{"compound": "Ti3Ir2CoIn2Al", "space_group": "Amm2", "method": "MS-PBEl", "net magnetization [μB per atom]": 0.0}
{"compound": "VMo4", "space_group": "R-3m", "system": "(0001) surface, 13.4 Å film", "method": "mBEEF", "work function φ [eV]": 3.9}
{"compound": "Ti3Ag4", "space_group": "I4/mmm", "system": "neutral Ag vacancy (next to 9 Ag and 5 Ti), 35-atom cell", "method": "DFT (r2SCAN)", "mean density of states in a window of roughly ±0.4 eV centred on E_F [states/eV per atom]": 0.589, "spin polarisation near the Fermi level [%]": 4.42, "total spin magnetic moment of the cell [μ_B]": 4.391, "maximum site-projected spin moment [μ_B]": 0.878}
{"compound": "AlSc3Ge2Se2", "space_group": "I4/mmm", "method": "DFT (r2SCAN)", "volume per atom [A^3/atom]": 21}
{"compound": "AuMoTi2", "space_group": "P4/mmm", "system": "(110) face, d_slab = 11.3 Å", "method": "BLYP", "remark": "doubtful: it includes the strain energy of another functional's geometry", "surface energy γ [J/m2]": 1.4}
{"compound": "Zn5Sc4Sr", "space_group": "P4/mmm", "system": "(110) face, d_slab = 9.6 Å", "method": "DFT (r2SCAN)", "average nearest-neighbor distance [angstrom]": 2.859, "distance between the top and bottom atomic planes of the slab [angstrom]": 8.820, "shortest interatomic contact [angstrom]": 2.695}
{"compound": "Zn3P2O8", "space_group": "P-1", "method": "DFT (PBEsol)", "electron effective mass m* [m_0]": 0.42}
{"compound": "HfCu2Se3", "space_group": "P21/m", "method": "mBEEF", "remark": "doubtful: it includes the strain energy of another functional's geometry", "E_form [eV/atom]": -0.7}
{"compound": "AgIn6Au5Sn3", "space_group": "P1", "system": "Ga substituting for In (site 1 of 6), 1 in 12", "method": "DFT (r2SCAN)", "remark": "doubtful: it includes the strain energy of another functional's geometry", "substitution energy [eV]": 0.3}
{"compound": "Hg3S2Te", "space_group": "Cc", "system": "(010) surface, 19.4 Å film", "method": "DFT (PBEsol)", "E_vac − E_CBM [eV]": 5.0}
{"compound": "Ba2Zn3In4Sn", "space_group": "P-4m2", "system": "neutral Zn-on-In antisite (site 2 of 3), 30-atom cell", "method": "DFT (r2SCAN)", "mean radial shift ⟨Δr⟩ of the defect's first neighbours (negative if inward) [angstrom]": -0.118, "greatest distance moved by any host atom [angstrom]": 0.118}
{"compound": "AlCoAg2F7 weberite", "system": "neutral missing F atom (next to 1 Al), 44-atom cell, μ_i = μ_i(pure element)", "method": "hybrid DFT (HSE06)", "remark": "doubtful: it includes the strain energy of another functional's geometry", "ΔE_f [eV]": 4.3}